Simulation summary

crystal	symmetry	method	magnetic moment per atom [μB per atom]
B2 RhMg	-	r²SCAN	0.00
YOsSi	P4/nmm	r²SCAN	0.00
Mg2NaKCl6	R3, No. 146	r²SCAN+rVV10	0.00
TiLiON	P-3m1, No. 164	r²SCAN+rVV10	0.00
Sn6Nb6Th	P6/mmm, No. 191	r²SCAN	0.00
Ga7Pt3	Im-3m, No. 229	r²SCAN	0.00
Be2SiAs2I2	P-4m2, No. 115	HSE06+D3	0.00
ZrCu2GeS4	C2/m, No. 12	r²SCAN	0.00
wurtzite BeSe	-	r²SCAN	0.00
Li3Cs2F5	P321, No. 150	r²SCAN	0.00
Re2TaSi2	I4/mmm, No. 139	r²SCAN	0.00
CaSiN2	Pna2_1, No. 33	r²SCAN	0.00
Cu2HgI4	P-42m	HSE06+D3	0.00
3R-Lu2CCl2	-	optB86b-vdW	0.00
ZnLi2S2	P3m1, No. 156	r²SCAN	0.00
GaIrNiGe	R3, No. 146	r²SCAN	0.00
ScOCl	P4/nmm, No. 129	HSE06+D3	0.00
CeS	Fm-3m	GGA-PBE	0.00
KCoS2	P-3m1	r²SCAN+rVV10	0.00
CrB-type TaB	-	GGA-PBE	0.00
Mg2Zr3	P-3m1	BEEF-vdW	0.00
Os2YSi2	I4/mmm, No. 139	r²SCAN+rVV10	0.00
Sn2MgO5	Cmcm, No. 63	r²SCAN+rVV10	0.00
Ga2NaF7	P1, No. 1	r²SCAN	0.00